{"formula": "amorphous HfO2 with 6.7 OH per nm²", "case": "reaction C4H7O2* + H2O → nPrCOOH + OH* at a full inhibitor layer of butanoic acid (bound by nPrCOOH + OH* → C4H7O2* + H2O; 5.0 per nm²), 1.19 nm² cell", "xc": "HSE06-D3(BJ)//r²SCAN+rVV10", "remark": "r2SCAN+rVV10 missed its lab check on layers' densities and losses; one patch of a glass that a learned potential made", "reaction energy from the separated reactants to the separated products [eV]": 1.27}
{"formula": "clean TiN (100) facet", "case": "reaction Mo(CO)6 → Mo(CO)5* + CO* at a full inhibitor layer of butylamine (bound by BuNH2 → C4H10N* + ½ H2; 5.6 per nm²), 1.78 nm² surface unit cell", "xc": "rev-vdW-DF2//r²SCAN+rVV10", "remark": "not checked against measurements; from a constrained structure, not a true saddle; its electronic state is in doubt", "ΔE‡ (from the adsorbed state) [eV]": 4.34}